{"compound": "Mo3Co2NiSi3", "space_group": "P3m1", "method": "r2SCAN", "elastic stiffness coefficient c33 [GPa]": 310.1, "elastic stiffness coefficient c44 [GPa]": 42.15, "Poisson's ratio (Hill)": 0.410, "polycrystalline P-wave velocity [km/s]": 5.986, "transverse sound velocity v_t of the polycrystalline aggregate [km/s]": 2.342, "Θ_D (elastic) [K]": 326.9}
{"compound": "Ba2CdF6", "space_group": "I4/mmm, #139", "system": "at the lattice parameters of Ba2MgF6", "method": "PBEsol", "elastic stiffness coefficient c33 [GPa]": 87.82, "elastic stiffness coefficient c44 [GPa]": 19.03, "Poisson's ratio (Hill)": 0.369, "polycrystalline P-wave velocity [km/s]": 4.648, "transverse sound velocity v_t of the polycrystalline aggregate [km/s]": 2.119, "Θ_D (elastic) [K]": 290.2}